* Y2O2Te [No. 139], -1% (110) biaxial strain: r2SCAN computed energy band gap 1.45 eV
* CaRu2BSi2 [No. 123]: PBEsol density of states within about 0.2 eV of the Fermi energy 0.327 states/eV per atom, isotropic shear modulus μ (Hill approximation) 104.7 GPa, E_Hill 259.1 GPa, c11 393.3 GPa, c12 107.3 GPa, c13 54.76 GPa